When intermetallic LaAu [R-3m, No. 166] is calculated with AM05 (remark: doubtful: it includes the strain energy of another functional's geometry), the energy of formation is -0.60 eV/atom.